[r²SCAN+rVV10] Ba3Hf2O7 (I4/mmm): BTE-calculated LTC along the a axis at 300 K using r2SCAN = 5.21 W/(m K), κ_ph(300 K) parallel to b from the Peierls–Boltzmann equation at the r²SCAN level = 5.21 W/(m K), lattice contribution to the c-axis thermal conductivity at 300 K from Boltzmann transport theory at the r2SCAN level = 2.75 W/(m K), phonon mean free path at 50% cumulative lattice thermal conductivity at 300 K (BTE, r2SCAN) = 16.8 nm, isotropic average of the lattice thermal conductivity tensor at 300 K without isotopic disorder (phonon Boltzmann equation, r2SCAN meta-GGA) = 4.40 W/(m K), Γ_4ph/Γ_total of heat-carrying phonons at 300 K (r2SCAN, BTE) = 15.0 %
[r²SCAN+rVV10] InGa2Te3 (C2/m): BTE-calculated LTC along the a axis at 300 K using r2SCAN = 1.59 W/(m K), κ_ph(300 K) parallel to b from the Peierls–Boltzmann equation at the r²SCAN level = 7.62 W/(m K), lattice contribution to the c-axis thermal conductivity at 300 K from Boltzmann transport theory at the r2SCAN level = 1.96 W/(m K), phonon mean free path at 50% cumulative lattice thermal conductivity at 300 K (BTE, r2SCAN) = 48.9 nm, isotropic average of the lattice thermal conductivity tensor at 300 K without isotopic disorder (phonon Boltzmann equation, r2SCAN meta-GGA) = 4.00 W/(m K), Γ_4ph/Γ_total of heat-carrying phonons at 300 K (r2SCAN, BTE) = 10.0 %
[r2SCAN meta-GGA] sodium sulphite (Na2SO3) (P-3): BTE-calculated LTC along the a axis at 300 K using r2SCAN = 1.27 W/(m K), κ_ph(300 K) parallel to b from the Peierls–Boltzmann equation at the r²SCAN level = 1.27 W/(m K), lattice contribution to the c-axis thermal conductivity at 300 K from Boltzmann transport theory at the r2SCAN level = 0.87 W/(m K), phonon mean free path at 50% cumulative lattice thermal conductivity at 300 K (BTE, r2SCAN) = 4.0 nm, isotropic average of the lattice thermal conductivity tensor at 300 K without isotopic disorder (phonon Boltzmann equation, r2SCAN meta-GGA) = 1.14 W/(m K), Γ_4ph/Γ_total of heat-carrying phonons at 300 K (r2SCAN, BTE) = 42.8 %
[r²SCAN+rVV10] manganese aluminum oxide spinel (Fd-3m) (remark: without scattering by spins): BTE-calculated LTC along the a axis at 300 K using r2SCAN = 17.75 W/(m K), κ_ph(300 K) parallel to b from the Peierls–Boltzmann equation at the r²SCAN level = 17.75 W/(m K), lattice contribution to the c-axis thermal conductivity at 300 K from Boltzmann transport theory at the r2SCAN level = 17.75 W/(m K), isotropic average of the lattice thermal conductivity tensor at 300 K without isotopic disorder (phonon Boltzmann equation, r2SCAN meta-GGA) = 17.76 W/(m K), maximum directional lattice thermal conductivity at 300 K from the Boltzmann transport equation with r2SCAN = 17.75 W/(m K)